DFT (r2SCAN) predicts that O-deficient site (V_O) with 2 F added, close to the a-Al2O3/a-InGaZnO4 interface (6.6 angstroms inside the InGaZnO4 (amorphous) from interface 2) (remark: one site in one model; a lower structure may be missing; includes a wider rearrangement of the stack; not checked against measurements) has an energy gained by binding 2 separate interstitial F atoms from 6.3 Å into a-InGaZnO4 (positive if bound), EF at the bottom of the a-InGaZnO4 conduction band of 1.86 eV.